Computed values

- alpha-Al₂O₃ in R-3c, no. 167, Caᵢ migration, path: the lowest for long-range travel, charge +2: r2SCAN (remark: not checked against measurements) migration energy ΔEm 3.38 eV, migration volume (positive if pressure raises the barrier) 7.1 Å3, dE_m/dε for in-plane biaxial strain, (001) plane (ε > 0 in tension) 295 meV/%, lowest (signed) strain coefficient of the migration energy among orientations, under uniaxial tension along [100] 79 meV/%, max. dE_m/dε over orientations (uniaxial stress ∥ [100], tensile ε > 0) 118 meV/%
- gas-phase dissociative ionization e⁻ + ZnMeBr → ZnBr⁺ + CH3 + 2 e⁻: ωB97M-V//ωB97X-D3(BJ) (remark: not checked against measurements) reaction threshold energy from thermochemistry at 0 K 11.81 eV
- clean (110) facet of rutile-structured SnO₂, ligand transfer O* + SO2Cl2 → O-SO2Cl* + Cl*, which hands Cl to a top Sn atom (originally bonded to 5 O), 1.29 nm² cell: rev-vdW-DF2//r2SCAN+rVV10 (remark: not checked against measurements; sensitive to the slab's thickness) ΔE_ads before reaction (negative if bound) -0.89 eV, energy of reaction, separated reactants to product -1.99 eV, lowest reaction energy found among the sites, separated reactants to product -2.42 eV
- supported Sn_5 cluster on bare c-TaN(100) with a distorted substrate, unreacted with the surface: PBEsol (remark: the same calculation in r2SCAN+rVV10 missed its lab check; a soft, vacancy-free slab, unlike the real crystal) energy of the heaped or upright form less the flat-lying form 0.13 eV
- gas-phase reaction [GaH3]2 → 2 GaH3: a collision-limit estimate on ωB97M(2)//PBE0-D3(BJ) (remark: not checked against measurements) upper-limit estimate of log10(k∞ / s⁻¹) at T = 200 °C 5.3, upper-limit estimate of log10(k∞ / s⁻¹) at T = 300 °C 7.2, upper-limit estimate of log10(k∞ / s⁻¹) at T = 400 °C 8.6
- amorphous InGaZnO4 of low density (4.75 g/cm³), In atom (bonded to 6 O; to 5 O without the defect; 3.86 Å from the defect) at an O vacancy (charge 0; the missing O was bonded to 1 In and 3 Zn; nearest metals Zn at 1.6 Å, In at 1.6 Å, Zn at 2.3 Å, Zn at 3.0 Å and Zn at 3.1 Å): r2SCAN (remark: such values missed their lab check, which had only other elements; a learned potential made the glass; includes a lasting rearrangement of the glass) ¹¹⁵In NQCC (C_Q) 287 MHz, electric-field-gradient (EFG) asymmetry η 0.50
- gaseous AsH2(iPr), name: isopropylarsine: r2SCAN-D4//ωB97X-D3(BJ) adiabatic ionisation energy 8.54 eV
- clean Cu(111), ordered monolayer of the carboxylic acid C13H23F3O2 (R-COOH → RCOO* + ½ H2, R = 12,12,12-trifluorododecyl), 3.64 molecules per nm², 1 per cell: rev-vdW-DF2 (remark: this kind of calculation missed its lab check; such tilts were far too large) tail-group tilt (from surface normal) 48 degrees
- W on Ru's site in amorphous Ru72B28, mean over sites: RPBE on r2SCAN geometries (remark: not checked against measurements; a learned potential made the glass) energy of substitution with W and Ru chemical potentials taken from the bulk elements -0.26 eV
- reaction MoCp(NH)* → Mo(NH)* + (Cp)* on Mo/N-terminated β-Mo2N(001): optB88-vdW//rev-vdW-DF2 (remark: the same calculation in rev-vdW-DF2 missed its lab check; the saddle has no imaginary mode on a rigid slab; close to its periodic image, so may depend on the cell's size; a much lower path may exist; DFT didn't follow the whole path) intrinsic activation energy of the surface step, from the adsorbed reactant 1.84 eV
- C_Al defect in the topmost plane of the Al-terminated (100) surface of RuAl, C relaxes off the site: rev-vdW-DF2 height of C relative to the top atomic plane of the clean surface -0.90 angstrom, off-site displacement of C 0.90 angstrom, minimum C–Ru interatomic distance 2.03 angstrom, minimum C–Al interatomic distance 2.12 angstrom, partial charge on C from Bader analysis -0.92 e, largest shift in a host atom's position 0.20 angstrom
- hexagonal GaN in P6₃mc, no. 186, In on Ga's site at the threading screw (c-type) dislocation, Burgers vector [0001], line along [0001], lowest core structure found, one defect per 10.4 Å of line: r2SCAN distance between indium and its closest atom in the bulk, charge 0 2.11 angstrom, Lowdin charge of In, bulk defect in charge state 0 0.99 e, defect-induced volume change upon relaxation in the bulk, charge 0 7.5 Å3
- second transition state in the aqueous cleavage of the B-N bond of B(OH)2-NHB(NH2)2 (a cluster model of boron nitride) by HF2⁻, 3 further explicit waters, etchant at 1 mol/L, associative path; at this point: 2 H transfers: B3LYP-D4/C-PCM B–N_LG distance (LG: leaving group) 1.535 angstrom, imaginary frequency magnitude 166 cm⁻¹
- 4-formula-unit SrTiO₃ perovskite supercell with 1 La substituted for Sr and 1 Al for Ti, lowest arrangement found, (001) film at +2% biaxial strain, space group P1: HSE06 on r2SCAN+rVV10 geometries (remark: not checked against measurements; for one orientation of the dopants) calculated band-gap energy 3.52 eV
- hexagonal Ti in P6₃/mmc, no. 194, N trapped at a vacancy, N next to 6 Ti: r2SCAN (remark: rough, from a coarse k-mesh) Ω_rel -0.3 Å3
- the gas-phase ion-pair formation e⁻ + FeCpEt(CO) → FeCpEt⁻ + CO⁺ + e⁻: ωB97M-V//ωB97X-D3(BJ) (remark: not checked against measurements; the double hybrid and the other functionals disagree; a ground state's spin is unsure) reaction threshold energy from thermochemistry at 0 K 14.14 eV
- bond scission of adsorbed CH₂C(OH)CHCO that gives CH₂C(O)CHCO* and H* on nickel (111): rev-vdW-DF2 (remark: this method missed its lab check) intrinsic activation energy of the surface step, from the adsorbed reactant 0.69 eV, transition-state energy relative to the gas-phase reactant -1.76 eV
- slab of Pca2_1 Hf₀.₅Zr₀.₅O₂(001) in contact on both sides with the (001) surface of short-circuited copper electrodes, 8 cation planes thick, ordered alloy, fcc Cu strained to fit the film, abrupt single-domain model, polarization counted from cubic fluorite: PBEsol with a finer k-mesh on r2SCAN+rVV10 geometries (remark: the same calculation in HSE06 missed its lab check) electron injection barrier at the electrode from which the polarization points away 1.62 eV, n-type SBH (polarization into the interface) 1.68 eV, hole barrier Φh at the interface with negative bound polarization charge 2.41 eV, hole barrier height for polarization directed toward the interface 2.35 eV
- vacancy-compensated Ga-doped Pca2₁ ZrO₂, Ga on 6.25% of cation sites and vacancies on 1.56% of O sites, (111) film at +1% biaxial strain, one quasi-random Zr30Ga2O63 cell, single domain, axis 1 the long one and 3 along the polarization as counted from fluorite: LDA (remark: not checked against measurements) stiffness tensor element c11 326 GPa, stiffness tensor element c22 378 GPa, stiffness tensor element c33 384 GPa, stiffness tensor element c23 132 GPa, stiffness tensor element c13 109 GPa, stiffness tensor element c12 136 GPa
- c-C5H6 adsorbate on the (321) facet of Mo: r2SCAN+rVV10//rev-vdW-DF2 (remark: the same calculation in rev-vdW-DF2 missed its lab check on binding energies) harmonic-oscillator adsorption free energy at 10 Pa, 200 °C -1.65 eV, harmonic-oscillator adsorption free energy at 10 Pa, 300 °C -1.37 eV, harmonic-oscillator adsorption free energy at 10 Pa, 400 °C -1.10 eV
- amorphous In-Ga-Zn oxide (In:Ga:Zn = 2:1:1), In atom (with a share of the trapped electrons; neighbours O at 2.11, 2.13 and 2.21 Å; nearest metal In at 2.93 Å; 2.74 Å from the defect) at interstitial H (charge -1; as a hydroxyl; nearest metals Ga at 2.5 Å, Ga at 2.6 Å, In at 2.7 Å, In at 2.7 Å and In at 2.8 Å): r2SCAN (remark: not checked against measurements; a learned potential made the glass; metals trap two of the electrons, and in HSE06 such forms are almost never as stable as charge +1; includes a lasting rearrangement of the glass; without the cell's charged background, about 0.2 eV higher per unit of positive charge; with the core hole its sign may differ) initial-state In 1s binding energy relative to the average for indium in the defect-free film 0.49 eV, In 1s binding energy shift in the initial-state approximation, relative to the same atom without the defect 0.57 eV
- Pd_S defect in a free-standing 1T-SnS₂ monolayer: r2SCAN+rVV10 (remark: the same atoms are lower as another defect; such values missed their lab check) (2+/+) charge transition level above the VBM -0.08 eV, (2+/+) charge transition level below the CBM 2.04 eV, vacuum-aligned ε(+2/+1) -7.20 eV
- oxygen vacancy in amorphous indium–zinc oxide (In:Zn atomic ratio 1:3): HISS (remark: a learned potential made the glass; not checked against measurements; leaves out sites that trap nothing; some of its traps are shallow in r2SCAN, and may ionise in a larger cell) standard deviation among sites of the thermodynamic charge transition level (+2/0) 0.30 eV, site-to-site standard deviation of the +2/0 thermodynamic transition level, allowing any energy-lowering hop in each charge state 0.29 eV, standard deviation over sites of the +2/0 transition level, both charges at one site 0.23 eV
- polar orthorhombic Pca2_1 phase of HfO₂ with 12.5% of its cations replaced by Y plane by plane in adjacent planes normal to its a axis and 3.12% of its O sites vacant for charge compensation, stress-free, Hf28Y4O62 cell: PBEsol (remark: not checked against measurements) bulk modulus (Voigt–Reuss–Hill average) 211 GPa, shear modulus G (VRH) 92 GPa